Computed values

Calculations on Sb on Zr's site in ZrW2O8 (P213) with r2SCAN, against HSE06's band edges yield a donor level below the CBM of 1.83 eV, an acceptor ionization energy ΔE_A from the valence band edge of 3.36 eV and an ionisation energy of the defect's deepest level with respect to the closer band edge of 1.83 eV.

With r2SCAN, against HSE06's band edges, we obtain for the Ni interstitial in Cu2GaAlS4 (I-4, #82) a donor level below the CBM of 1.87 eV and an ionisation energy of the defect's deepest level with respect to the closer band edge of 0.74 eV.

With r2SCAN, against HSE06's band edges, we obtain for the S interstitial in boron carbide (Cm, #8) a donor level below the CBM of 3.37 eV, an acceptor ionization energy ΔE_A from the valence band edge of 3.40 eV and an ionisation energy of the defect's deepest level with respect to the closer band edge of 0.43 eV.

Calculations on a W-on-vanadium substitution in magnesium metavanadate (C2/m, #12) with r2SCAN, against HSE06's band edges yield a donor level below the CBM of 0.99 eV, an ionisation energy of the defect's deepest level with respect to the closer band edge of 0.99 eV, a defect emission peak energy of 2.31 eV and a classical capture barrier of 1.45 eV.

Calculations on the H interstitial in β-cadmium diphosphide with r2SCAN, against HSE06's band edges yield a donor level below the CBM of 0.74 eV, an ionisation energy of the defect's deepest level with respect to the closer band edge of 0.74 eV, an acceptor ionization energy ΔE_A from the valence band edge of 1.41 eV and an E_f(H_i⁺, E_F = E_VBM) of 0.42 eV.

With r2SCAN+rVV10, against HSE06's band edges, we obtain for Cd on Al's site in AgMg2AlTe4 (I-42m) a donor level below the CBM of 2.45 eV, an acceptor ionization energy ΔE_A from the valence band edge of 0.23 eV and an ionisation energy of the defect's deepest level with respect to the closer band edge of 0.23 eV.

Calculations on a Pd-on-Sc substitution in scandium sesquisulfide (Fddd, #70) with r2SCAN, against HSE06's band edges yield a donor level below the CBM of 1.10 eV, an acceptor ionization energy ΔE_A from the valence band edge of 1.40 eV, an ionisation energy of the defect's deepest level with respect to the closer band edge of 0.89 eV, a defect emission peak energy of 0.63 eV and a classical capture barrier of 0.21 eV.

Calculations on the Li interstitial in Ga7AlO12 (P-1, #2) with a hydrogen-like model (on r2SCAN's band mass) (remark: a hydrogen-like estimate) yield a donor level below the CBM of 0.04 eV and an ionisation energy of the defect's deepest level with respect to the closer band edge of 0.04 eV.

Calculations on the Li interstitial in chalcopyrite ZnGeSb2 with a hydrogen-like model (on r2SCAN's band mass) (remark: a hydrogen-like estimate) yield a donor level below the CBM of 0.00 eV and an ionisation energy of the defect's deepest level with respect to the closer band edge of 0.00 eV.

Calculations on interstitial Li in InS (I4/mmm) with a hydrogen-like model (on r2SCAN's band mass) (remark: a hydrogen-like estimate) yield a donor level below the CBM of 0.00 eV and an ionisation energy of the defect's deepest level with respect to the closer band edge of 0.00 eV.

With r2SCAN, against HSE06's band edges, we obtain for the F interstitial in Zn2TaN3 (Cmc2_1, #36) a donor level below the CBM of 2.71 eV, an acceptor ionization energy ΔE_A from the valence band edge of 1.34 eV and an ionisation energy of the defect's deepest level with respect to the closer band edge of 1.34 eV.

With r2SCAN, against HSE06's band edges, we obtain for the Si interstitial in CuZn2AlSe4 (I-42m, #121) a donor level below the CBM of 1.09 eV, an acceptor ionization energy ΔE_A from the valence band edge of 2.03 eV and an ionisation energy of the defect's deepest level with respect to the closer band edge of 1.09 eV.